reaction Ru(acac)3(g) + 27/10 SiH4(g) → Ru(s) + 27/10 SiH3OC(CH3)(CHC(CH3)(O))(g) + 3/10 CO2(g) + 6/5 CH4(g), acac: acetylacetonate
functional: ωB97M(2) with measured sublimation enthalpies
remark: the same calculation in ωB97M-V missed its lab check
Δ_rH(298 K): -2.53 eV

reaction WF6(g) + 2 (CH3)2NNH2(g) → W(cr) + 2 CH3NCH2(g) + N2(g) + 6 HF(g)
functional: ωB97M(2) with measured sublimation enthalpies
remark: the same calculation in ωB97M-V missed its lab check
Δ_rH(298 K): 2.34 eV

reaction Ti(N(CH3)2)3Cp(g) + 2 SiH3N(CH3)2(g) → TiSi2(s) + CpH(g) + 5 CH3NCH2(g) + 5 H2(g)
functional: CCSD(T) with measured sublimation enthalpies and rev-vdW-DF2's formation energy of the solid
Δ_rH(298 K): 6.04 eV

reaction RhCp(CO)2(g) + 25/4 O2(g) → Rh(s) + 5 CO2(g) + 2 CO(g) + 5/2 H2O(g)
functional: ωB97M(2) with measured sublimation enthalpies
remark: the same calculation in ωB97M-V missed its lab check
Δ_rH(298 K): -26.57 eV

net deposition reaction Co(CO)4 (g) + 6 SiH2Cl2 (g) -> CoSi2 (s) + 4 SiHCl3 (g) + 4 CO (g) + 4 H2 (g)
functional: ωB97M-V with measured sublimation enthalpies and rev-vdW-DF2's formation energy of the solid
remark: this method missed its lab check
Δ_rH(298 K): -1.85 eV

the reaction Cu(P(CH3)3)Cp(g) + 3 AlH3(N(CH3)3)(g) → CuAl2(s) + AlCp(g) + 3 N(CH3)3(g) + P(CH3)3(g) + 9/2 H2(g)
functional: CCSD(T) with measured sublimation enthalpies and rev-vdW-DF2's formation energy of the solid
Δ_rH(298 K): 0.83 eV

reaction MoF6(g) + 14 SiHCl3(g) → MoSi2(s) + 21/2 SiCl4(g) + 3/2 SiF4(g) + 7 H2(g)
functional: ωB97M-V with measured sublimation enthalpies and rev-vdW-DF2's formation energy of the solid
remark: this method missed its lab check
Δ_rH(298 K): -9.87 eV

reaction 1/2 [Al(N(CH3)2)3]2(g) + 1/3 [CuCl]3(g) → Cu(s) + Al(N(CH3)2)2Cl(g) + 1/2 HN(CH3)2(g) + 1/2 CH3NCH2(g)
functional: ωB97M(2) with measured sublimation enthalpies
remark: the same calculation in ωB97M-V missed its lab check
Δ_rH(298 K): 0.83 eV

the reaction Mo(C6H6)2(g) + 18 N2H4(g) → Mo(s) + 12 HCN(g) + 24 NH3(g)
functional: ωB97M-V with measured sublimation enthalpies
remark: this method missed its lab check
Δ_rH(298 K): -14.93 eV

reaction Ir(EtCp)(chd)(g) + 1/12 CH3OH(g) → Ir(s) + 13/6 chd(g) + 1/12 CO(g), chd: 1,3-cyclohexadiene
functional: ωB97M(2) with measured sublimation enthalpies
remark: the same calculation in ωB97M-V missed its lab check
Δ_rH(298 K): 1.32 eV

ScSi(s) formation via ScI3(g) + 5/2 SiH3Cl(g) → ScSi(s) + 3/2 SiI2(g) + 5/2 H2(g) + 5/2 HCl(g)
functional: CCSD(T) with measured sublimation enthalpies and rev-vdW-DF2's formation energy of the solid
Δ_rH(298 K): 4.10 eV